DFT results

Q: What does PBEsol ΔSCF on r²SCAN+rVV10 geometries give for an N atom (in C6H18N3Ti; bonded to 2 C and Ti, and to Si of the surface; one of 2 alike) of reacted Ti(NMe2)4 (split into C6H18N3Ti (on N and Si) and C2H6N (on Si)) on bare β-Si₃N₄ (0001) surface (θ = 0.67 nm⁻²) (remark: its lab check passed, but had no case like this; the surface is metastable, as it has a lower form; other products may be lower)?
A: The N 1s BE (vs. E_vac of the adsorbate-free surface, one-point calibration to experiment) is 404.62 eV and the XPS chemical shift of N 1s from the substrate component is 1.81 eV.

Q: What does r²SCAN on r²SCAN+rVV10 geometries give for a C atom (in C2H6Al; bonded to 3 H and Al; C-Al 2.02 Å) of reacted AlMe3 (split into C2H6Al (on O) and CH3 (on Zn)) on hydroxylated wurtzite ZnO(0001) surface with 5.6 OH per nm² in bridge sites (θ = 0.92 nm⁻²) (remark: the slab has an unscreened polarization field; other products may be lower)?
A: The C Bader charge (ground state) is -0.61 e, the Bader charge on C in the core-hole state, including the charge of the hole is -1.33 e and the ΔN_Bader of the adsorbate (core-hole state minus ground state, overestimates charge transfer) is 0.16.

Task: estimate the RPBE//rev-vdW-DF2 result for the surface reaction CH₃CH(CH₃)OH_ads → CH₃C(CH₃)OH_ads + H_ads on Mo(110) with 10.7 × 10¹⁴ cm⁻² of preadsorbed CO (surface cell area 1.12 nm²) (remark: the barrier may be too high, as the path starts above the reactants' lowest state; the layer rearranges into a higher form than its reference, and a lower one may exist; the barrier may be too low, as DFT didn't follow the whole path).
Answer: apparent activation barrier, referenced to the gas-phase reactant 3.03 eV

Q: What does PBEsol on r²SCAN geometries give for the recoil ejection of SiF3 from the surface of Si(110) surface capped with one H per outermost atom and then modified by adding HF at an areal density of 3.2 nm⁻² (SiF₃ recoiling as a unit along the outward normal, bound to the surface by 1 Si–Si bond, its Si initially 0.97 Å below the uppermost atom, 1.25 nm² supercell at 0 K) (remark: the same calculation in r2SCAN missed its lab check on differences between elements' cohesive energies)?
A: The energy required to fully detach neutral SiF₃ without re-optimisation of either fragment is 3.30 eV.

Q: What does r2SCAN give for mode I cleavage on (001) in Ni₂Si (dinickel silicide) (#62) (Co₂Si prototype, lattice parameters b < a < c, cut across a 0.63 Å interplanar gap, each side ending in Ni)?
A: The cleavage stress σ at an opening of 0.15 Å (unrelaxed) is 18.6 GPa, the cleavage stress σ at an opening of 0.3 Å (unrelaxed) is 27.8 GPa, the cleavage stress σ at an opening of 0.45 Å (unrelaxed) is 30.9 GPa, the cleavage stress σ at an opening of 0.5 Å (unrelaxed) is 31.1 GPa, the cleavage stress σ at an opening of 0.6 Å (unrelaxed) is 30.6 GPa and the cleavage stress σ at an opening of 0.8 Å (unrelaxed) is 28.7 GPa.

Task: estimate the TASK result for an O vacancy close to the o-HfO₂(100)/a-SiO₂ heterointerface (site bonded to 2 Hf and 1 Si, 0.3 Å on the orthorhombic HfO₂ side of interface 2) (remark: one site in one model; a metastable level in HSE06; the defect moves or rebonds away from this site; a nearby site is lower; a lower state of another sort isn't counted; not converged with the cell's size; the same calculation in HSE06 missed its lab check).
Answer: (+2/+1) charge transition level above the VBM of orthorhombic HfO₂ 4.79 eV

Task: estimate the rev-vdW-DF2 result for Sc on Hf's site in free-standing monolayer 1T-HfS2 (remark: depends on the cell's size; such values missed their lab check).
Answer: (+1/0) level relative to the valence band maximum -0.85 eV, (+1/0) level's depth below the conduction band minimum 2.07 eV and vacuum-referenced (+1/0) charge transition level -7.37 eV

Q: What does harmonic transition-state theory on optB88-vdW//rev-vdW-DF2 give for iodine transfer from adsorbed SiClI₂ to the Si-terminated HfSi(210) surface (b < c < a setting) to form adsorbed SiClI (remark: the same calculation in rev-vdW-DF2 missed its lab check on barriers)?
A: The log10 of the rate constant of the forward reaction in s⁻¹ at 200 °C is 12.0, the log10 of the rate constant of the forward reaction in s⁻¹ at 300 °C is 12.1, the log10 of the rate constant of the forward reaction in s⁻¹ at 400 °C is 12.2 and the log10 k_b (s⁻¹ per site, unit coverages) at 300 °C is 9.4.

Task: estimate the rev-vdW-DF2 result for the Ru(dmbd)(CO)₃* → Ru(CH₃C(CH)C(CH₂)CH₃)(CO)₃* + H* step on a ruthenium(0001) surface precovered with 3.8 CO per nm² (1.59 nm² cell, dmbd: 2,3-dimethylbutadiene) (remark: this method missed its lab check on clean surfaces' barriers; a ligand is bound by another atom than usual; an adsorbed state may be short-lived).
Answer: energy barrier for the surface reaction from the adsorbed initial state 0.34 eV

Q: What does HISS give for interstitial H near the interface of pseudomorphic Al0.25Ga0.75As on GaAs(001) (5.7 Å into the GaAs from interface 1, bonded to 1 As + 1 Ga at charge +1, bonded to 1 Ga at charge -1) (remark: one site in one model; a metastable level in HSE06; the same calculation in HSE06 missed its lab check)?
A: The (+1/0) charge transition level above the VBM of GaAs is 1.43 eV.

Task: estimate the r2SCAN result for Si on Al's site next to Si on Al's site in alpha-Al2O3 (R-3c) (charge -2, C3 symmetry, local vibrational mode: the highest of 2, 2-fold degenerate) (remark: its lab check passed, but had no case like this).
Answer: ²⁸Si→³⁰Si isotope shift of the harmonic frequency for the defect's Si atom -11.5 cm-1

Q: What does r²SCAN+rVV10 give for the reaction F* + BF2* → BF3 (ligand's removal by a reducing agent's fragment; following BF3 → BF2* + F*; the grafted B is bonded to one Pt of the surface) on unpassivated Pt(111) surface (1.07 nm² surface cell) (remark: its electronic state is in doubt; the saddle may be that of another motion)?
A: The zero-point correction to the activation barrier is -0.01 eV.

Q: What does LAK on r²SCAN geometries give for an In atom (bonded to 6 O at 2.08 to 2.39 Å) in amorphous mixed oxide of indium, gallium and zinc in the atomic proportions 3:1:1 (defect-free, melt-quenched sample 8) (remark: such values missed their lab check, which had only other elements; a learned potential made the glass)?
A: The quadrupole coupling constant C_Q of ¹¹⁵In is -224 MHz.

Q: What does rev-vdW-DF2 on r²SCAN+rVV10 geometries give for the reaction Ti-O + HBr → Ti-Br + H-O of one molecule with one Ti-O bond in amorphous-phase TiO₂ (site-averaged over 2 representative bonds) (remark: the same calculation in r2SCAN+rVV10 missed its lab check on reaction energies; a learned potential made the glass; the search is unsure in glasses with a metal; many such bonds gave no path; at some sites the attacked bond doesn't fully break)?
A: The reaction energy ΔE referenced to the isolated molecule and the bare glass, negative if favorable is 1.82 eV.

Task: estimate the r2SCAN result for the Mn_{Zn} defect in ordered ZnSe₀.₂₅S₀.₇₅ (#215) (ordered alloy).
Answer: QTAIM charge of the Mn atom with the defect in the +1 charge state 1.26 e and QTAIM charge of the Mn atom with the defect in the 0 charge state 1.20 e

Task: estimate the r²SCAN on HSE06 geometries result for As on Si's site next to Si on C's site in 4H-SiC (P63mc) (4H polytype, charge 0, spin 1/2, on the hexagonal site of C and the quasi-cubic site of Si, about Cs symmetry, nucleus: C with 3 Si at 1.87 Å and 1 As at 1.98 Å, 1.98 Å from the atom with the most spin) (remark: this charge is never the stable one).
Answer: net spin within the atom's Voronoi cell 0.123 electrons